First-principles data

We ran PET-OMat-S (machine-learned potential) on tetragonal Cu1 Ga2 Mn1 Rh2 Ti2 (space group P$\bar{4}$m2) and found that its cell volume per atom is 13.8 Å³ per atom.